Simulation summary

Within DFT-LDA, Pb2CaNSb in P4/mmm is found to have a density of states within about 0.2 eV of the Fermi energy of 0.368 states/eV per atom.